Q: What does DFT-PBEsol give for AuPtRhTi in I-4m2, tetragonal?
A: The bulk modulus B0 is 233 GPa.

Q: What does DFT-r2SCAN give for Li2CdSiTeSe3 in Cm?
A: The bulk modulus B0 is 36 GPa.

Q: What does SevenNet-0 (machine-learned potential) give for CoAuS2 in R-3m, rhombohedral?
A: The bulk modulus B0 is 102 GPa.

Task: estimate the DFT-r2SCAN result for VSc2AsO8 in I-4m2, tetragonal.
Answer: bulk modulus B0 163 GPa

Task: estimate the SevenNet-l3i5 (machine-learned potential) result for KSeO4F in P-1.
Answer: bulk modulus B0 14 GPa

Q: What does DFT-PBEsol give for AlAg4Sc5 in P4/mmm, tetragonal?
A: The bulk modulus B0 is 90 GPa.

Task: estimate the DFT-PBEsol result for MnNaRb2H6 in P-3m1, trigonal.
Answer: bulk modulus B0 13 GPa

Q: What does DFT-PBEsol give for Zr2MoSi2 in P4/mbm?
A: The bulk modulus B0 is 176 GPa.

Q: What does MACE-MPA-0 (machine-learned potential) give for Ta3W4Mo2 in P-3m1?
A: The bulk modulus B0 is 318 GPa.

Task: estimate the DFT-PBEsol result for Al3Ni2Ru2Ti in Amm2, orthorhombic.
Answer: bulk modulus B0 198 GPa

Task: estimate the DFT-PBEsol result for MgScHf in P4/nmm.
Answer: bulk modulus B0 63 GPa

Q: What does DFT-HSE06 give for yttrium diselenide in P-1, triclinic?
A: The bulk modulus B0 is 62 GPa.

Q: What does SevenNet-0 (machine-learned potential) give for Co2NbMg in Fm-3m, cubic?
A: The bulk modulus B0 is 171 GPa.

Q: What does DFT-PBEsol give for AlGaBa in P-6m2, hexagonal?
A: The bulk modulus B0 is 40 GPa.

Task: estimate the MACE-MPA-0 (machine-learned potential) result for BiTaLi6O8 in Fmm2, orthorhombic.
Answer: bulk modulus B0 90 GPa

Q: What does GFN1-xTB (tight binding) give for Al2InP2As in Imm2, orthorhombic?
A: The bulk modulus B0 is 68 GPa.

Q: What does SevenNet-0 (machine-learned potential) give for HgCd3BeS5 in P1, triclinic?
A: The bulk modulus B0 is 55 GPa.

Task: estimate the DFT-r2SCAN result for BiSr3Ba3Sb2Cl3 in Cm, monoclinic.
Answer: bulk modulus B0 21 GPa

Task: estimate the DFT-PBEsol result for Sn3As2S6 in P-3.
Answer: bulk modulus B0 38 GPa

Task: estimate the DFT-PBEsol result for Ru3Pt2Ni in P3m1.
Answer: bulk modulus B0 301 GPa

Q: What does DFT-PBEsol give for Ir3HfCa2 in P63/mmc, hexagonal?
A: The bulk modulus B0 is 146 GPa.

Q: What does DFT-PBEsol give for Pd2CoHf6 in Amm2, orthorhombic?
A: The bulk modulus B0 is 137 GPa.

Q: What does PET-MAD-S 1.6 (machine-learned potential) give for AlGa5N3As3 in P31m, trigonal?
A: The bulk modulus B0 is 103 GPa.

Q: What does PET-OMAD-S (machine-learned potential) give for Pt12Sn3Pb in Im-3m?
A: The bulk modulus B0 is 199 GPa.

Q: What does DFT-PBEsol give for Be2SnSiSbAs3 in P1?
A: The bulk modulus B0 is 68 GPa.

Task: estimate the EAM (force field) result for Cu2Fe3Ni3 in Cmmm, orthorhombic.
Answer: bulk modulus B0 133 GPa

Task: estimate the PET-OMat-S (machine-learned potential) result for CuNi2Mn in I4/mmm, tetragonal.
Answer: bulk modulus B0 81 GPa

Q: What does PET-MAD-S 1.6 (machine-learned potential) give for Pb3SnPd8 in Pm, monoclinic?
A: The bulk modulus B0 is 107 GPa.

Q: What does DFT-PBEsol give for LiSbSe2 in I41/amd, tetragonal?
A: The bulk modulus B0 is 50 GPa.

Task: estimate the MACE-MPA-0 (machine-learned potential) result for CoIrGeO6 in P-31m, trigonal.
Answer: bulk modulus B0 114 GPa

Task: estimate the DFT-PBEsol result for ordered La2S0.5Se2.5 in Immm, orthorhombic.
Answer: bulk modulus B0 55 GPa

Q: What does DFT-PBEsol give for Pd6Sc3In2Y in Immm, orthorhombic?
A: The bulk modulus B0 is 125 GPa.